Calculated properties

## regular C-C bond with added N near the interface of SiO$_2$ on the polar faces of 4H-SiC (model 4), in the 4H-SiC, 1.1 Å away from interface 1 with SiO$_2$, Si face (0001)
DFT-HSE06 results
remark: one site in one model; one charge is only metastable; the defect moves or rebonds away from this site; this method missed its lab check
E(+3/+2) − E$_V$ in terms of the 4H-SiC valence band edge: -0.60 eV